First-principles data

HSE06 predicts that a Pt(i) center in diamond cubic Si (space group Fd-3m) (neutral) (remark: from a small supercell, whose images affect the defect strongly; rough, as an atom is too loosely held to be harmonic) has a k_stretch(Pt–Si) for the 6 nearest Si atoms of 6.0 eV/Å².

r2SCAN predicts that a Pt(Ge) center in zincblende Ge0.5Si0.5 (ordered model, neutral) (remark: rough, as its electronic state depends on the k-points; rough, as an atom is too loosely held to be harmonic) has a k_stretch(Pt–Si) for the 3 nearest Si atoms of 8.6 eV/Å² and a Pt–Si stretching force constant for the 4th nearest Si atom of 9.5 eV/Å².